DFT results

We ran r²SCAN+U on NaBaMn2O6 in P63/mmc and found that its theoretical min. direct gap is 0.07 eV. When AgIO3 in P21/c is calculated with r2SCAN, the theoretical min. direct gap is 2.82 eV. When AgIO3 (Pca21) is measured, the band gap is 3.4 eV (approximate value). We ran HSE06 on AuSBr7 in Cm and found that its theoretical min. direct gap is 1.62 eV. When Cs2KSb in F-43m is calculated with HSEsol, the theoretical min. direct gap is 1.78 eV, the calculated density is 4.15 g/cm3 and the energy relative to competing phases is 22 meV atom⁻¹. When Bi2Li11I5 in R3m is calculated with HSE06, the theoretical min. direct gap is 1.57 eV. We ran r2SCAN on ZrMnSe3 in Fddd and found that its theoretical min. direct gap is 0.85 eV. We ran HSE06 on Hf2LuCsO6 in P-1 and found that its theoretical min. direct gap is 6.38 eV. We ran HSE06 on sodium hydroxide in Amm2 and found that its theoretical min. direct gap is 5.27 eV.